We ran r2SCAN+rVV10 on Hg4CdSe5 (P3m1) and found that its mercury 5d occupation number per atom is 10, its Hg 5d-band center vs. EF (occupied states) is -6.65 eV, its cadmium 4d occupation number per atom is 10, its Cd 4d-band center vs. EF (occupied states) is -8.32 eV, its selenium 4p occupation number per atom is 5.0 and its Se 4p-band center vs. EF (occupied states) is -2.53 eV.

When FeCo3Pt (P21/m) is calculated with r2SCAN, the iron 3d occupation number per atom is 6.6, the Fe 3d-band center vs. EF (occupied states) is -3.26 eV, the cobalt 3d occupation number per atom is 7.7, the Co 3d-band center vs. EF (occupied states) is -2.76 eV, the platinum 5d occupation number per atom is 9.0 and the Pt 5d-band center vs. EF (occupied states) is -4.04 eV.

When monoclinic C8H10N4NiO6 (P21/c, monoclinic) is calculated with r2SCAN+rVV10, the nitrogen 2p occupation number per atom is 3.6, the occupied N 2p band center relative to the valence band maximum is -5.83 eV, the hydrogen 1s occupation number per atom is 0.5 and the occupied H 1s band center relative to the valence band maximum is -7.92 eV.

When BaPd9Ge2 (I41/amd) is calculated with r2SCAN, the barium 5p occupation number per atom is 6.0, the Ba 5p-band center vs. EF (occupied states) is -13.03 eV, the palladium 4d occupation number per atom is 9.4, the Pd 4d-band center vs. EF (occupied states) is -2.72 eV, the germanium 4s occupation number per atom is 1.5 and the Ge 4s-band center vs. EF (occupied states) is -9.17 eV.

When Bi3O2(PO4)2 (P-1) is calculated with r2SCAN, the bismuth 6s occupation number per atom is 1.7, the Bi 6s-band center vs. EF (occupied states) is -7.84 eV, the bismuth 6p occupation number per atom is 1.3, the Bi 6p-band center vs. EF (occupied states) is -3.76 eV, the phosphorus 3p occupation number per atom is 1.0 and the P 3p-band center vs. EF (occupied states) is -4.93 eV.

When CrFe6Ge (Pm-3) is calculated with r2SCAN, the chromium 3d occupation number per atom is 5.0, the Cr 3d-band center vs. EF (occupied states) is -2.84 eV, the iron 3d occupation number per atom is 6.7, the Fe 3d-band center vs. EF (occupied states) is -2.88 eV, the germanium 4s occupation number per atom is 1.5 and the Ge 4s-band center vs. EF (occupied states) is -9.85 eV.

We ran r2SCAN+U on monoclinic Li2VO(P2O7) (P21/c, monoclinic) and found that its vanadium 3d occupation number per atom is 3.0, its occupied V 3d band center relative to the valence band maximum is -3.06 eV, its phosphorus 3p occupation number per atom is 1.1, its occupied P 3p band center relative to the valence band maximum is -6.47 eV, its oxygen 2p occupation number per atom is 5.0 and its occupied O 2p band center relative to the valence band maximum is -3.98 eV.

We ran r2SCAN+rVV10 on Pb2Cu(OH)2Cl3 (I41/acd) and found that its oxygen 2p occupation number per atom is 4.9, its occupied O 2p band center relative to the valence band maximum is -4.85 eV, its hydrogen 1s occupation number per atom is 0.3, its occupied H 1s band center relative to the valence band maximum is -7.20 eV, its chlorine 3p occupation number per atom is 5.5 and its occupied Cl 3p band center relative to the valence band maximum is -3.73 eV.

When hexagonal Ba5In2Al2IrO13Cl (P63/mmc, hexagonal) is calculated with r2SCAN, the barium 5p occupation number per atom is 5.9, the occupied Ba 5p band center relative to the valence band maximum is -11.78 eV, the indium 5s occupation number per atom is 0.5, the occupied In 5s band center relative to the valence band maximum is -6.10 eV, the indium 5p occupation number per atom is 0.8 and the occupied In 5p band center relative to the valence band maximum is -4.10 eV.

When monoclinic K2(HCO3)F·H2O (P21/m, monoclinic) is calculated with r2SCAN, the oxygen 2p occupation number per atom is 4.9, the occupied O 2p band center relative to the valence band maximum is -2.88 eV, the fluorine 2p occupation number per atom is 5.8 and the occupied F 2p band center relative to the valence band maximum is -2.08 eV.

When orthorhombic BiSb2Se4 (Cmcm, orthorhombic) is calculated with r2SCAN+rVV10, the selenium 4p occupation number per atom is 4.5 and the Se 4p-band center vs. EF (occupied states) is -3.58 eV.

We ran r2SCAN on triclinic rubidium bichromate and found that its rubidium 4p occupation number per atom is 6.0, its occupied Rb 4p band center relative to the valence band maximum is -7.90 eV, its chromium 3d occupation number per atom is 3.9, its occupied Cr 3d band center relative to the valence band maximum is -3.36 eV, its oxygen 2p occupation number per atom is 4.7 and its occupied O 2p band center relative to the valence band maximum is -1.87 eV.

When orthorhombic BaFeF4 (Cmc21, orthorhombic) is calculated with r2SCAN+U, the barium 5p occupation number per atom is 5.9, the occupied Ba 5p band center relative to the valence band maximum is -11.90 eV, the iron 3d occupation number per atom is 6.1, the occupied Fe 3d band center relative to the valence band maximum is -3.28 eV, the fluorine 2p occupation number per atom is 5.8 and the occupied F 2p band center relative to the valence band maximum is -4.85 eV.

We ran r2SCAN on Nb2MnFe3 (P63/mmc) and found that its niobium 4d occupation number per atom is 4.4, its Nb 4d-band center vs. EF (occupied states) is -2.27 eV, its manganese 3d occupation number per atom is 5.7, its Mn 3d-band center vs. EF (occupied states) is -2.58 eV, its iron 3d occupation number per atom is 6.7 and its Fe 3d-band center vs. EF (occupied states) is -2.71 eV.

We ran r2SCAN on hexagonal LaCo6Sn4 (P-6m2, hexagonal) and found that its lanthanum 5d occupation number per atom is 2.5, its La 5d-band center vs. EF (occupied states) is -2.46 eV, its lanthanum 4f occupation number per atom is 0.2, its La 4f-band center vs. EF (occupied states) is -1.50 eV, its cobalt 3d occupation number per atom is 7.8 and its Co 3d-band center vs. EF (occupied states) is -2.31 eV.

When orthorhombic ScRhGe (Pnma, orthorhombic) is calculated with r2SCAN, the scandium 3d occupation number per atom is 1.8, the Sc 3d-band center vs. EF (occupied states) is -2.14 eV, the rhodium 4d occupation number per atom is 8.4, the Rh 4d-band center vs. EF (occupied states) is -2.92 eV, the germanium 4s occupation number per atom is 1.4 and the Ge 4s-band center vs. EF (occupied states) is -9.38 eV.

When chalcopyrite magnesium silicon nitride (I-42d, tetragonal) is calculated with r2SCAN, the silicon 3p occupation number per atom is 1.2, the occupied Si 3p band center relative to the valence band maximum is -4.04 eV, the nitrogen 2p occupation number per atom is 4.7 and the occupied N 2p band center relative to the valence band maximum is -2.26 eV.

When orthorhombic SrCu4S3 (Cmcm, orthorhombic) is calculated with r2SCAN, the copper 3d occupation number per atom is 9.8, the occupied Cu 3d band center relative to the valence band maximum is -2.73 eV, the sulfur 3p occupation number per atom is 5.1 and the occupied S 3p band center relative to the valence band maximum is -4.17 eV.

When orthorhombic CaBi4Ti4O15 (CBTi) (Cmc21, orthorhombic) is calculated with r2SCAN, the bismuth 6s occupation number per atom is 1.8, the occupied Bi 6s band center relative to the valence band maximum is -8.04 eV, the bismuth 6p occupation number per atom is 1.3, the occupied Bi 6p band center relative to the valence band maximum is -3.62 eV, the titanium 3d occupation number per atom is 2.0 and the occupied Ti 3d band center relative to the valence band maximum is -3.17 eV.

When tetragonal Ca2MgGa4Al3 (P-4m2, tetragonal) is calculated with r2SCAN, the gallium 4s occupation number per atom is 1.2, the Ga 4s-band center vs. EF (occupied states) is -6.66 eV, the gallium 4p occupation number per atom is 2.7, the Ga 4p-band center vs. EF (occupied states) is -2.86 eV, the aluminum 3p occupation number per atom is 2.3 and the Al 3p-band center vs. EF (occupied states) is -3.52 eV.

We ran r2SCAN on orthorhombic NaLa(CO3)2 (Pmc21, orthorhombic) and found that its lanthanum 5d occupation number per atom is 1.1, its occupied La 5d band center relative to the valence band maximum is -3.70 eV, its lanthanum 4f occupation number per atom is 0.2, its occupied La 4f band center relative to the valence band maximum is -2.25 eV, its carbon 2p occupation number per atom is 1.4 and its occupied C 2p band center relative to the valence band maximum is -5.91 eV.

When orthorhombic SrCu5As2 (Immm, orthorhombic) is calculated with r2SCAN, the copper 3d occupation number per atom is 9.8, the Cu 3d-band center vs. EF (occupied states) is -3.10 eV, the arsenic 4s occupation number per atom is 1.7, the As 4s-band center vs. EF (occupied states) is -11.68 eV, the arsenic 4p occupation number per atom is 4.3 and the As 4p-band center vs. EF (occupied states) is -3.89 eV.

When tetragonal Y2MgPt3Ga4 (P-4m2, tetragonal) is calculated with r2SCAN, the yttrium 4d occupation number per atom is 2.0, the Y 4d-band center vs. EF (occupied states) is -2.50 eV, the platinum 5d occupation number per atom is 9.0, the Pt 5d-band center vs. EF (occupied states) is -3.71 eV, the gallium 4s occupation number per atom is 1.2 and the Ga 4s-band center vs. EF (occupied states) is -6.97 eV.

We ran r2SCAN on cubic La3Ni6Ga2 (Im-3m, cubic) and found that its lanthanum 5d occupation number per atom is 2.5, its La 5d-band center vs. EF (occupied states) is -2.46 eV, its lanthanum 4f occupation number per atom is 0.2, its La 4f-band center vs. EF (occupied states) is -1.79 eV, its nickel 3d occupation number per atom is 8.8 and its Ni 3d-band center vs. EF (occupied states) is -1.92 eV.

We ran r2SCAN on IrIn6Ge2 (P-62m) and found that its germanium 4s occupation number per atom is 1.4, its Ge 4s-band center vs. EF (occupied states) is -8.08 eV, its germanium 4p occupation number per atom is 2.8 and its Ge 4p-band center vs. EF (occupied states) is -3.04 eV.

When monoclinic ordered Hf0.5Ti0.5I3 (C2/m, monoclinic) is calculated with r2SCAN+U+rVV10, the hafnium 5d occupation number per atom is 2.7, the titanium 3d occupation number per atom is 2.7, the occupied Ti 3d band center relative to the valence band maximum is -1.26 eV, the iodine 5p occupation number per atom is 5.3 and the occupied I 5p band center relative to the valence band maximum is -2.60 eV.

When triclinic C9H15N5O3 (P-1, triclinic) is calculated with r2SCAN+rVV10, the nitrogen 2p occupation number per atom is 3.4 and the occupied N 2p band center relative to the valence band maximum is -5.45 eV.

We ran r2SCAN on monoclinic Ce3Si2S8Br (C2/c, monoclinic) and found that its bromine 4p occupation number per atom is 5.4 and its occupied Br 4p band center relative to the valence band maximum is -2.62 eV.

When triclinic C4H10Al3FNO13P3 (P-1, triclinic) is calculated with r2SCAN+rVV10, the nitrogen 2p occupation number per atom is 3.6, the occupied N 2p band center relative to the valence band maximum is -7.16 eV, the hydrogen 1s occupation number per atom is 0.6, the occupied H 1s band center relative to the valence band maximum is -5.27 eV, the aluminum 3p occupation number per atom is 0.7 and the occupied Al 3p band center relative to the valence band maximum is -5.35 eV.

We ran r2SCAN+rVV10 on triclinic C17H18O3 (P-1, triclinic) and found that its carbon 2p occupation number per atom is 2.8, its occupied C 2p band center relative to the valence band maximum is -4.61 eV, its hydrogen 1s occupation number per atom is 0.7, its occupied H 1s band center relative to the valence band maximum is -5.21 eV, its oxygen 2p occupation number per atom is 4.4 and its occupied O 2p band center relative to the valence band maximum is -3.71 eV.

We ran r2SCAN+rVV10 on monoclinic C16H12I2N4 (P21/c, monoclinic) and found that its iodine 5p occupation number per atom is 4.9 and its occupied I 5p band center relative to the valence band maximum is -1.66 eV.

We ran r2SCAN on CaIn2HfO6 (R3) and found that its indium 5s occupation number per atom is 0.6, its occupied In 5s band center relative to the valence band maximum is -4.54 eV, its indium 5p occupation number per atom is 0.7, its occupied In 5p band center relative to the valence band maximum is -2.67 eV, its hafnium 5d occupation number per atom is 1.7 and its occupied Hf 5d band center relative to the valence band maximum is -2.71 eV.